r²SCAN and r²SCAN+rVV10 run on orthorhombic titanium oxyfluoride (TiOF2) in C2221 finished: refractive index n_a (E ∥ a) = 1.858, refractive index for polarisation parallel to the b-axis = 1.803, refractive index for polarisation parallel to the c-axis = 2.089
r²SCAN + SOC run on orthorhombic lead uranate (PbUO4) in Pbcm, mobile electrons (remark: The undoped crystal's own electrons and holes change the coefficient by 10 μV/K or more up to 10¹⁸ per cm³ at 900 K, and the second set's often at heavier doping and lower temperature too. Those values hang on the gap, and on giving electrons and holes the same relaxation time. r2SCAN usually makes a gap too narrow. HSE06 gives these bands a gap of 2.77 eV; The electrons are so heavy that they may hop rather than move in bands, which the calculation assumes) finished: S (600 K, doping 1e+18 cm⁻³) = -804 uV/K, S (600 K, doping 1e+19 cm⁻³) = -606 uV/K, S (600 K, doping 1e+20 cm⁻³) = -407 uV/K, S (600 K, doping 1e+21 cm⁻³) = -208 uV/K
r²SCAN+rVV10 run on rhombohedral Cs5As2Br12 in R-3m, for T = 300 K finished: size of cubic forces relative to harmonic forces in per cent for classical thermal motion = 28, percent of heat-carrying phonon scattering due to four-phonon processes = 10, percentage contribution of tunneling to thermal conductivity = 31
DFT-r2SCAN run on thortveitite-type thulium disilicate finished: ω_max = 1166 cm⁻¹, ω_LO,max at Γ = 1166 cm⁻¹, mean phonon frequency = 450 cm⁻¹, Debye characteristic temperature from the first moment of the phonon spectrum = 863 K, largest frequency gap in the phonon band structure = 158 cm⁻¹, zero-point vibrational energy (ZPVE) = 83.7 meV atom⁻¹
r²SCAN + SOC run on geikielite (magnesium titanate), mobile electrons (remark: The electrons are so heavy that they may hop rather than move in bands, which the calculation assumes) finished: S (600 K, doping 1e+18 cm⁻³) = -876 uV/K, S (600 K, doping 1e+19 cm⁻³) = -678 uV/K, S (600 K, doping 1e+20 cm⁻³) = -480 uV/K, S (600 K, doping 1e+21 cm⁻³) = -281 uV/K
r²SCAN + SOC run on Sr3Al2Sn2 in Immm, electrons (remark: The undoped crystal's own electrons and holes change the coefficient by 10 μV/K or more up to 10²¹ per cm³ at 300 K, up to 10²¹ at 600 K and up to 10²¹ at 900 K, and the second set's often at heavier doping and lower temperature too. Those values hang on the overlap, and on giving electrons and holes the same relaxation time. r2SCAN can close a real gap. HSE06 gives these bands no gap) finished: S (900 K, doping 1e+18 cm⁻³) = -10 uV/K, S (900 K, doping 1e+19 cm⁻³) = -10 uV/K, S (900 K, doping 1e+20 cm⁻³) = -9 uV/K, S (900 K, doping 1e+21 cm⁻³) = -8 uV/K
DFT-r2SCAN run on monoclinic PdMg2F8 in C2/m (remark: without LO-TO splitting) finished: highest phonon wavenumber at q = 0 (without LO–TO splitting) = 621 cm⁻¹
DFT-r2SCAN run on rhombohedral CaHfS3O12 in R3c finished: ω_LO,max = 1327 cm⁻¹